{"formula": "VTiO4", "sg": "Pmc21, no. 26", "xc": "r2SCAN+rVV10", "net magnetic moment [μB per atom]": 0.17}
{"formula": "Fe7Si", "sg": "I4/mmm", "xc": "DFT (r2SCAN)", "remark": "doubtful", "bulk modulus [GPa]": 169}
{"formula": "IrFe3Si4", "sg": "R3, no. 146", "xc": "DFT-PBEsol", "net magnetic moment [μB per atom]": 0.14}
{"formula": "TlSe-type InTlTe2", "case": "-3% isotropic strain within the (100) plane", "measured": "unstrained InTlTe2 (I4/mcm): band gap = 0.86 eV (indirect)", "xc": "HSE06@PBE", "computed band gap [eV]": 0.97}
{"formula": "MnO4", "sg": "P2/m, no. 10", "case": "treated as non-magnetic", "xc": "DFT (LDA)", "density of states within about 0.4 eV of the Fermi level [states/eV per atom]": 0.676}
{"formula": "Zn2SnCdTe4", "sg": "I-4, no. 82", "xc": "DFT (r2SCAN)", "computed smallest direct gap [eV]": 1.447}
{"formula": "NiPtSr2O6", "sg": "R-3, no. 148", "xc": "DFT (r2SCAN)", "volume [Å³ per atom]": 11.8}
{"formula": "Hg4Cd2S3Se3", "sg": "P3m1, no. 156", "case": "ε_biax = +3.6% in the (0001) plane, all other strains zero", "xc": "PET-OMat-S (machine-learned potential)", "energy relative to the unstrained cell [meV/atom]": 22.08, "mean in-plane stress, positive in tension [GPa]": 3.156}